First-principles data

We ran LAK on r2SCAN geometries on an In atom (bonded to 6 O at 2.05 to 2.32 Å) in amorphous indium gallium oxide with an atomic In:Ga ratio of 2:1 (defect-free, quenched sample 4) (remark: such values missed their lab check, which had only other elements; a learned potential made the glass) and found that its ¹¹⁵In NMR quadrupolar coupling parameter C_Q is -195 MHz.
When an In atom (bonded to 6 O; to 5 O without the defect; 3.40 Å from the defect) at an O vacancy holding one H (charge +1; as H on metal; the missing O was bonded to 1 In and 2 Zn; nearest metals Zn at 1.9 Å, In at 1.9 Å, Zn at 2.4 Å, In at 3.4 Å and In at 3.5 Å) in amorphous indium zinc oxide with an atomic In:Zn ratio of 2:1 is calculated with DFT-r2SCAN (remark: such values missed their lab check, which had only other elements; a learned potential made the glass), the ¹¹⁵In NMR quadrupolar coupling parameter C_Q is -260 MHz and the quadrupole asymmetry parameter η is 0.60.